Calculated properties

When the reaction SiH4(g) + Cl* → H* + SiH3Cl(g) (exchange with a surface group; the two bonds swap partners) at a surface Si atom on Cl-covered Si(001)-(2×1) whose reaction site has one Ge atom directly underneath (periodic surface cell, 2.36 nm²) is calculated with transition-state theory on RPBE//r2SCAN+rVV10 (remark: not checked against measurements), the lg(r/s⁻¹) per free surface site, gas → TS, 1 Torr, 400 °C is -13.6, the lg(r/s⁻¹) per free surface site, gas → TS, 1 Torr, 600 °C is -9.8, the lg(r/s⁻¹) per free surface site, gas → TS, 1 Torr, 800 °C is -7.3 and the lg(r/s⁻¹) per free surface site, gas → TS, 1 Torr, 1000 °C is -5.6. We ran transition-state theory on RPBE//r2SCAN+rVV10 on the reaction SiH4(g) + Cl* → H* + SiH3Cl(g) (exchange with a surface group; the two bonds swap partners) at a surface Ge atom on chlorine-terminated Ge(110) surface (periodic surface cell, 1.36 nm²) (remark: not checked against measurements; includes the strain of a crowded layer) and found that its lg(r/s⁻¹) per free surface site, gas → TS, 1 Torr, 300 °C is -18.5, its lg(r/s⁻¹) per free surface site, gas → TS, 1 Torr, 400 °C is -15.4 and its lg(r/s⁻¹) per free surface site, gas → TS, 1 Torr, 500 °C is -13.0. When the etch step (*O)3SiCl + HF(g) → (*O)3SiF + HCl(g) (HF replacing Cl) on hydroxylated (101) face of α-cristobalite (SiO2) bearing 4.9 Q³ silanols per nm² (supercell cross-section 1.63 nm²) is calculated with transition-state theory on HSE06-D3(BJ)//r2SCAN+rVV10 with a ωB97M-V cluster correction (remark: r2SCAN+rVV10 missed its lab check on barriers; a higher saddle may lie on the way), the common logarithm of the rate in s⁻¹ per empty site for crossing the barrier from the gas at 1 Torr and 250 °C is -9.3, the common logarithm of the rate in s⁻¹ per empty site for crossing the barrier from the gas at 1 Torr and 600 °C is -4.4, the log₁₀ of the surface reaction rate constant k (s⁻¹) from the adsorbed state at 25 °C is -18.8, the log₁₀ of the surface reaction rate constant k (s⁻¹) from the adsorbed state at 250 °C is -5.2 and the log₁₀ of the surface reaction rate constant k (s⁻¹) from the adsorbed state at 600 °C is 2.0. We ran transition-state theory on r2SCAN+rVV10 on the reaction O-H* + GaMe3 → O-GaMe2* + CH4 (first ligand exchange) on Si(100)-(2×1) with one OH and one H per dimer, all OH on the same side of the dimer row (periodic surface cell, 1.18 nm²) (remark: this method missed its lab check on barriers) and found that its lg(r/s⁻¹) per free surface site, gas → TS, 1 Torr, 100 °C is 0.9, its lg(r/s⁻¹) per free surface site, gas → TS, 1 Torr, 200 °C is 0.7, its lg(r/s⁻¹) per free surface site, gas → TS, 1 Torr, 300 °C is 0.7, its lg(r/s⁻¹) per free surface site, gas → TS, 1 Torr, 400 °C is 0.6, its log10 k (s⁻¹) for barrier crossing from the adsorbed state, 100 °C is 2.6 and its log10 k (s⁻¹) for barrier crossing from the adsorbed state, 200 °C is 4.8. When the reaction Si2H6(g) → SiH3* + SiH3* (dissociative adsorption; SiH3 goes to the P atom and SiH3 to the In atom) at the two atoms of one dimer (bare In and bare P) on clean InP(001)-(2×4) with surface heterodimers (periodic surface cell, 2.77 nm²) is calculated with transition-state theory on r2SCAN+rVV10 (remark: this method missed its lab check on barriers), the lg(r/s⁻¹) per free surface site, gas → TS, 1 Torr, 400 °C is -3.0, the lg(r/s⁻¹) per free surface site, gas → TS, 1 Torr, 550 °C is -2.0, the lg(r/s⁻¹) per free surface site, gas → TS, 1 Torr, 700 °C is -1.4, the log10 k (s⁻¹) for barrier crossing from the adsorbed state, 400 °C is 5.3, the log10 k (s⁻¹) for barrier crossing from the adsorbed state, 550 °C is 6.5 and the log10 k (s⁻¹) for barrier crossing from the adsorbed state, 700 °C is 7.4. We ran transition-state theory on r2SCAN+rVV10 on the etch step (*N)2SiF2 + CH3F(g) → (*N)SiF3 + *N(CH3) (CH3F breaking the Si-N back bond; once the site has reacted with 1 HF) on amorphous Si3N4 terminated with 4.3 F atoms and 4.3 NH groups per nm² (Si site with initial bond lengths Si-F 1.58, 1.58 Å and Si-N 1.72, 1.74 Å, breaking the 1.72 Å bond, 1.16 nm² cell) (remark: this method missed its lab check on barriers; its edge-sharing tetrahedra may be unusually reactive; one patch of a glass that a learned potential made; one site of one small amorphous model; the surface is metastable, as it has a lower form) and found that its common logarithm of the rate in s⁻¹ per empty site for crossing the barrier from the gas at 1 Torr and 25 °C is -37.8, its common logarithm of the rate in s⁻¹ per empty site for crossing the barrier from the gas at 1 Torr and 250 °C is -20.7, its common logarithm of the rate in s⁻¹ per empty site for crossing the barrier from the gas at 1 Torr and 600 °C is -11.3, its log₁₀ of the surface reaction rate constant k (s⁻¹) from the adsorbed state at 25 °C is -34.4, its log₁₀ of the surface reaction rate constant k (s⁻¹) from the adsorbed state at 250 °C is -14.9 and its log₁₀ of the surface reaction rate constant k (s⁻¹) from the adsorbed state at 600 °C is -4.5.